Calculated properties

[r2SCAN meta-GGA] Zr₃RhPdAuZn₃ in P-6, 197Au Mössbauer parameters: ΔE_Q(Au) = 1.98 mm/s, Au-site V_zz = 18.7 ×10²¹ V/m², gold electric field gradient (EFG) asymmetry parameter = 0.00
[r2SCAN meta-GGA] Ta₃V₈Ir in R3m, 193Ir Mössbauer parameters: ΔE_Q(Ir) = -0.04 mm/s, Ir-site V_zz = -0.24 ×10²¹ V/m², iridium electric field gradient (EFG) asymmetry parameter = 0.00
[r2SCAN meta-GGA] IrB₃ in P6₃/mmc, 193Ir Mössbauer parameters: ΔE_Q(Ir) = 0.23 mm/s
[r2SCAN+rVV10] TlAuSnTe₂ in P2/c, 197Au Mössbauer parameters: ΔE_Q(Au) = 3.56 mm/s, Au-site V_zz = 30.9 ×10²¹ V/m², gold electric field gradient (EFG) asymmetry parameter = 0.74
[r2SCAN meta-GGA] Ni2AuSn2Sb2 in R-3m, 197Au Mössbauer spectrum: ΔE_Q(Au) = -1.74 mm/s, Au-site V_zz = -16.4 ×10²¹ V/m², gold electric field gradient (EFG) asymmetry parameter = 0.00
[r2SCAN meta-GGA] SrIr₂In₅ in Immm, 193Ir Mössbauer parameters: ΔE_Q(Ir) = 1.68 mm/s, Ir-site V_zz = 9.69 ×10²¹ V/m², iridium electric field gradient (EFG) asymmetry parameter = 0.88
[r2SCAN+rVV10] AuSe2O5 in C2/c, 197Au Mössbauer spectrum: ΔE_Q(Au) = 2.13 mm/s, Au-site V_zz = 20.1 ×10²¹ V/m², gold electric field gradient (EFG) asymmetry parameter = 0.12
[r2SCAN meta-GGA] NiCuAu in C2/m, 197Au Mössbauer spectrum: ΔE_Q(Au) = 0.93 mm/s, Au-site V_zz = 8.74 ×10²¹ V/m², gold electric field gradient (EFG) asymmetry parameter = 0.12